Computed values

Formula, Case, Theory, Remark, Result
the reaction H2* → 2 H* on Ru(0001) precovered with 9.8 CO per nm², 1.02 nm² cell, RPBE//rev-vdW-DF2, -, "barrier height from the adsorbed reactant to the transition state 0.08 eV; Ea,rev (from separately adsorbed products) 0.66 eV; Ea,app (from the gas-phase reactant) 0.11 eV; change in transition-state energy from the clean surface, with both energies relative to the gas 0.35 eV"
dissociation step *Mo(CH2CHCHCH2)2(CH2CHCCH2) → *Mo(CH2CHCHCH2)2 + *CH2CHCCH2 on the (110) facet of Mo, -, RPBE//rev-vdW-DF2, "only an estimate, as no saddle converged; further bonds break past the saddle", barrier height from the adsorbed reactant to the transition state 0.45 eV
RhCl(PF3)2* → RhCl(PF3)* + PF3* on Rh(111) precovered with 6.4 Cl atoms/nm², in-plane cell area 1.57 nm², optB88-vdW//rev-vdW-DF2, the same calculation in rev-vdW-DF2 missed its lab check on clean surfaces' barriers; the saddle has no imaginary mode on a rigid slab; the saddle is mainly another motion than the bond's breaking, "barrier height from the adsorbed reactant to the transition state 1.22 eV; change in transition-state energy from the clean surface, with both energies relative to the gas 2.35 eV"